DFT results

formula & space group & method & theoretical band gap [eV] \\
\hline
ZnPd2In & P4/mmm & GAM & 0.00 \\